ωB97M-V//ωB97X-D3(BJ) predicts that gaseous Ni(acac)Cl (acac: acetylacetonate) has a ground-state spin multiplicity of 3.
HSE06 on r2SCAN geometries (VASP) predicts that Ca on In's site at the coherent twin boundary on (111) in InP in F-43m (a rotation twin, charge -1) (remark: not checked against measurements; uncertain by about 0.005 eV from the potential step across the fault) has a dopant segregation energy at the site closest to the fault plane, taken from the side of the polar fault with the lower dopant energy, negative values meaning segregation is favored of -0.032 eV.
r2SCAN ΔSCF on r2SCAN+rVV10 geometries predicts that an N atom (in C2H6N; bonded to 2 C, and to Si of the surface) of reacted Sn(NMe2)4 (split into C7H21N3Sn (with CH3 from the slab, with no bond to the surface) and C2H6N (on Si)) on α-cristobalite SiO2(101) with 4.9 Si-CH3 per nm² (coverage 0.61 per nm²) (remark: not checked against measurements; other products may be lower) has a N 1s core-level shift (CLS) referenced to N with 2 C and one Sn as bonded neighbors in the isolated Sn(NMe2)4 molecule of -0.24 eV, an initial-state contribution to the N 1s core-level shift relative to N bonded to 2 C and Sn in gas-phase Sn(NMe2)4 of -0.06 eV and a final-state (screening) part of the N 1s shift (relative to N bonded to 2 C and Sn in gaseous Sn(NMe2)4) of -0.18 eV.
r2SCAN+rVV10 gives the reaction Zr-O + H2O → Zr-OH + H-O of one molecule with one Zr-O bond in amorphous ZrO2 (at one 2.05 Å bond picked as typical, with the attacked Zr bonded to 6 O, and the leaving O to 3 Zr at angles of 99° and 125° to the bond, with the molecule beside it, before it reacts) (remark: a learned potential made the glass; other bonds change too) a partial charge of the attacked zirconium from Bader analysis of 2.68 e, a Bader effective charge of the departing O atom of -1.32 e, a Bader charge q of the O from the incoming molecule of -1.32 e and a Bader charge of the transferred hydrogen of 0.63 e.
ωB97M-V//ωB97X-D3(BJ) predicts that dissociative electron capture by gaseous WHCl to give WH + Cl⁻ (remark: not checked against measurements) has a thermochemical threshold at 0 K of 0.86 eV.
r2SCAN-D4/SMD//B3LYP-D4 predicts that the reaction in which H2O2 in water oxidizes the indium–phosphorus bond of the InP model cluster InCl2(H2O)-PH2 (pathway other than the lowest located, oxidation via two or more elementary steps, 3 additional waters treated explicitly, 1 molar etchant) (remark: this method missed its lab check; the metal has fewer neighbors than in many solids, so may react far more easily than its film; the metal may hold too few waters; ωB97M-V's barriers on metals are below measured ones) has a Gibbs free energy of activation ΔG‡ at 25 °C for the greatest climb from the reactants or any previously reached minimum of 60.7 kJ mol⁻¹.
rev-vdW-DF2 gives MoO(C2H4)F3 adsorbed on the Mo (110) facet an intra-adsorbate Mo–C bond length of 2.28 Å, a C–C bond distance in the adsorbate of 1.50 Å, a max. Mo-F bond length (adsorbate) of 2.12 Å and an intra-adsorbate Mo–O bond length of 2.08 Å.
DFT-r2SCAN gives the point defect Ti_Li in LiNbO3-type LiTaO3 a QTAIM charge of the Ti atom with the defect in the +3 charge state of 2.35 e, a QTAIM charge of the Ti atom with the defect in the +2 charge state of 2.07 e, a QTAIM charge of the Ti atom with the defect in the 0 charge state of 1.76 e and a QTAIM charge of the Ti atom with the defect in the -1 charge state of 1.66 e.
DFT-r2SCAN predicts that an O vacancy with added 2 H near the interface of amorphous SiO2 on amorphous InGaZnO4 (5.6 Å into the amorphous SiO2 from interface 1) (remark: one site in one model; a metastable level in HSE06; the passivant doesn't stay bonded at the defect; the same calculation in HSE06 missed its lab check) has a (+3/+2) charge transition level above the VBM of amorphous InGaZnO4 of 0.07 eV.
scalar-relativistic PBE0 gives an isolated neutral Al–Co atom pair (lowest state identified, atoms colliding head-on, vs. initial relative kinetic energy) (remark: not checked against measurements) a minimum approach distance at an energy of 1000 eV of 0.442 Å and a minimum approach distance at an energy of 3000 eV of 0.2926 Å.
LAK on r2SCAN geometries predicts that a Zn atom (bonded to 4 O; 3.54 Å from the defect) at an O vacancy holding one H (charge -1; as H on metal; the missing O was bonded to 1 Ga and 2 Zn; nearest metals In at 1.6 Å, In at 1.8 Å, Zn at 1.9 Å, Zn at 3.5 Å and In at 3.6 Å) in amorphous In-Ga-Zn oxide (In:Ga:Zn = 5:1:3) (remark: such values missed their lab check; a learned potential made the glass; it may ionize in a larger cell; metals trap two of the electrons, and in HSE06 such forms are almost never as stable as charge +1) has an electric quadrupole interaction constant C_Q(⁶⁷Zn) of 28.4 MHz.
rev-vdW-DF2 predicts that H abstraction from Ru(acac)3* by the Ru(0001) surface to form Ru(CH3C(O)CHC(CH2)O)(acac)2* and H* (acac: acetylacetonate) (remark: this method missed its lab check; an adsorbed state has a lower form, perhaps behind a barrier) has an activation energy (Ea) relative to the adsorbed reactant state of 0.09 eV.
r2SCAN+rVV10 predicts that antipolar o-HfO2 (Pbca) with 3.12% Ba cation substitution compensated by 1.56% vacancies on the O sublattice (εxx = εyy = -3% referred to the polar phase's (111) plane, this phase's own lowest-energy orientation, one SQS realization, Hf31BaO63) has an average QTAIM atomic charge of Ba of 1.52 e, an average QTAIM atomic charge of Hf of 2.72 e and an average QTAIM atomic charge of O of -1.36 e.
DFT-r2SCAN predicts that a Ga atom (neighbours O at 1.83, 1.85, 1.86 and 1.87 Å; nearest metal Zn at 3.08 Å; 2.39 Å from the defect) at interstitial H (charge 0; as H on metal; nearest metals Zn at 1.7 Å, Ga at 2.4 Å, In at 2.7 Å, Zn at 2.8 Å and Ga at 2.9 Å) in am-InGaZnO4 (remark: a learned potential made the glass; the structure isn't a minimum in HSE06; this method's Ga and In couplings were 30 to 70% too small in two measured radicals; the isotropic part lacks core polarization; this form is never the stable one in HSE06) has an isotropic hyperfine parameter for ⁶⁹Ga of -40.0 MHz, a principal value of A(⁶⁹Ga) with the smallest magnitude of -39.2 MHz, an intermediate-magnitude principal component of the gallium-69 hyperfine interaction of -39.4 MHz and a principal ⁶⁹Ga HFCC (largest in magnitude) of -41.4 MHz.
RPBE gives ordered Mg0.5Zn0.5Ag in Fm-3m (remark: not checked against measurements) a ballistic conductance per unit area across the (001) plane of 0.824 ×10¹⁵ S/m², a ballistic conductance per unit area across the (110) plane of 0.804 ×10¹⁵ S/m², a ballistic conductance per unit area across the (111) plane of 0.841 ×10¹⁵ S/m² and a ballistic conductance per area, mean over all planes of 0.821 ×10¹⁵ S/m².
r2SCAN+rVV10 gives the point defect B_i in AlSb (remark: the guest may have taken a host atom's site) a shortest B–Sb bond length, q = +1 of 2.38 Å.
optB88-vdW//r2SCAN+rVV10 gives the reaction [C5H7O2]* + Hf(NMe2)4 → NMe2* + [C5H7O2]Hf(NMe2)3* (Hf(NMe2)4 = tetrakis(dimethylamido)hafnium) at a full inhibitor layer of acetylacetone (enol) (bound by Hacac + OH* → C5H7O2* + H2O; 2.8 per nm²) on wurtzite CoO(0001) with 5.7 bridging OH per nm² (a model of cobalt's native oxide) (1.40 nm² cell) (remark: not checked against measurements; a surface atom is drawn up, over an unknown barrier; other bonds change too; this method nearly closes the oxide's gap) an E(adsorbed products) − E(separated reactants) of 0.16 eV.
PBE0-D3(BJ)/SMD//B3LYP-D4 with 12 explicit outer waters predicts that the aqueous equilibrium [Ag(NH3)2]⁺ + NH3 ⇌ [Ag(NH3)3]⁺ (remark: the same calculation in ωB97M-V/SMD missed its lab check; the method's mean absolute error on like measurements is 2.2 log units) has a base-10 logarithm of the binding constant K at 25 °C of 0.6.
DFT-r2SCAN predicts that an O atom (bonded to 4 Zn; 3.33 Å from the defect) at an O vacancy holding one H (charge -1; as H on metal; the missing O was bonded to 1 In and 3 Zn; nearest metals Zn at 1.5 Å, Zn at 1.7 Å, Zn at 1.8 Å, Zn at 2.6 Å and Zn at 2.9 Å) in a-InZnO (In:Zn = 1:3) (remark: such values missed their lab check; a learned potential made the glass; metals trap two of the electrons, and in HSE06 such forms are almost never as stable as charge +1) has a ¹⁷O C_Q of -1.76 MHz and a η (EFG) of 0.74.
rev-vdW-DF2 predicts that the band of the O-H stretch of OH bonded to two Al (one mode per cell) at the reacting site after the step O-H* + O-MoF5* → (O)2MoF4* + HF (earlier: MoF6 binds at O-H and loses F as HF) on hydroxylated α-Al2O3(0001), with 15.3 bridging OH per nm² (1.4 nm² cell) (remark: not checked against measurements; the product may have lower forms) has an infrared intensity per cell for polarization perpendicular to the surface of 15 km/mol.
DFT-r2SCAN predicts that an extra Cl atom in amorphous Ta36Si14N50 (in one cell, at the highest saddle of the easiest endless path, with nearby atoms Si 2.12, N 2.29, Ta 2.45, Ta 2.85, Ta 3.09 Å away, without zero-point energy) (remark: not checked against measurements; the glass itself settled at a site, which makes this unsure; for H in metallic glasses such barriers are mostly above the measured ones; a learned potential made the glass) has an Ea,diff of 4.24 eV.
HSE06 on r2SCAN geometries predicts that an O atom (bonded to 2 In and 1 Ga at 1.86 to 2.40 Å) in amorphous In-Ga-Zn oxide (In:Ga:Zn = 2:1:1) (defect-free, quenched sample 4) (remark: such values missed their lab check; a learned potential made the glass) has a ¹⁷O C_Q of 5.65 MHz.
rev-vdW-DF2//r2SCAN+rVV10 gives the reaction O-H* + AlCl3 → O-AlCl2* + HCl (first ligand exchange) on hydroxylated hexagonal La2O3(0001), with 10.0 OH per nm² (1.20 nm² cell) (remark: not checked against measurements) an adsorption energy of the reactant before it reacts (negative values mean binding) of -3.17 eV, a reaction energy ΔE, separated reactants → separated products of -2.23 eV, a reaction energy from separated reactants to adsorbed products, before desorption of -2.66 eV and an E_des (product) of 0.42 eV.
scalar-relativistic CCSD(T) predicts that an isolated neutral Na–Se atom pair (lowest state found, E(AB) − E(A) − E(B)) (remark: not checked against measurements) has a potential energy of interaction with the atoms 1.1 Å apart of 39.57 eV, a potential energy of interaction with the atoms 1.2 Å apart of 26.80 eV, a potential energy of interaction with the atoms 1.3 Å apart of 18.50 eV, a potential energy of interaction with the atoms 1.4 Å apart of 12.76 eV, a potential energy of interaction with the atoms 1.5 Å apart of 8.595 eV and a potential energy of interaction with the atoms 1.6 Å apart of 5.506 eV.